Compound  System  Method  Remark  Energy of the heaped or upright form less the flat-lying form [eV]
a 5-atom Ni cluster on Ag(111)  unreacted with the surface  RPBE  the same calculation in r2SCAN+rVV10 missed its lab check  -0.24
a 3-atom Mg cluster on graphene  unreacted with the surface  DFT (PBEsol)  the same calculation in r2SCAN+rVV10 missed its lab check; the heaped form may be barely stable, or a saddle  0.03
Ta_4/ML-WSe2 (ML = monolayer)  unreacted with the surface  HSE06+D3(BJ)//r²SCAN+rVV10  the same calculation in r2SCAN+rVV10 missed its lab check  -0.94
Cu6 cluster adsorbed on clean TiC(100)  unreacted with the surface  DFT (PBEsol)  the same calculation in r2SCAN+rVV10 missed its lab check  0.28
a 6-atom Cu cluster on α-cristobalite SiO2(101) with 4.9 F per nm²  unreacted with the surface  rev-vdW-DF2  the same calculation in r2SCAN+rVV10 missed its lab check  0.13
Pt2/Pt(111)  unreacted with the surface  RPBE  the same calculation in r2SCAN+rVV10 missed its lab check  1.62
a 5-atom Pt cluster on bare θ-TaN(0001), ending in Ta  unreacted with the surface  RPBE  the same calculation in r2SCAN+rVV10 missed its lab check  2.41
a 3-atom Mo cluster on bare Si0.5Ge0.5(100), with buckled dimers (p(2×2))  unreacted with the surface  DFT (PBEsol)  the same calculation in r2SCAN+rVV10 missed its lab check; an atom lies within the surface; may include a change of the surface itself; rests on an intact structure that is metastable against reacting with the surface; the flat form isn't level  -0.35
α-Al2O3(0001)-supported W_2 cluster (bare support)  unreacted with the surface  DFT (PBEsol)  the same calculation in r2SCAN+rVV10 missed its lab check; the heaped form may be barely stable, or a saddle  1.47
Al3 cluster adsorbed on clean InP(110)  unreacted with the surface  DFT (PBEsol)  the same calculation in r2SCAN+rVV10 missed its lab check; may include a change of the surface itself; the flat form isn't level  0.89
cluster of 4 W atoms on freestanding single-layer MoS2 with one S vacancy per 16 top-layer S sites  unreacted with the surface  HSE06+D3(BJ)//r²SCAN+rVV10  the same calculation in r2SCAN+rVV10 missed its lab check; rests on an intact structure that is metastable against reacting with the surface; the flat form isn't level  -0.72
5-atom tin cluster supported on bare β-Mo2N(001)  unreacted with the surface  RPBE  the same calculation in r2SCAN+rVV10 missed its lab check  0.73
5-atom Pt nanocluster on the CH3-capped Si(111) surface, one CH3 per top Si atom  unreacted with the surface  rev-vdW-DF2  the same calculation in r2SCAN+rVV10 missed its lab check; a larger cell may hold a lower, longer shape; rests on an intact structure that is metastable against reacting with the surface; the flat form may be barely stable, or a saddle  -0.69
a 6-atom Sn cluster on W(110)  unreacted with the surface  r²SCAN+rVV10  this method missed its lab check; a larger cell may hold a lower, longer shape  1.41
α-MoO3(010)-supported Cu_6 cluster (bare support)  unreacted with the surface  rev-vdW-DF2  the same calculation in r2SCAN+rVV10 missed its lab check; may include a change of the surface itself  0.11
a 5-atom Ti cluster on bare MgO(100)  unreacted with the surface  r²SCAN+rVV10  this method missed its lab check  -0.96